Computed values

formula	symmetry	case	method	computed electronic band gap [eV]
AlCoRuTi	F4̄3m	(110) surface plane, film thickness 8.3 Å	PBEsol	0.00
Sc2VFeO6	P21/c	-	r2SCAN	0.00
CoPt₂	P6̄2m	-	PBEsol	0.00
CuZn2AlSe4	Pm	-	HSE06	1.33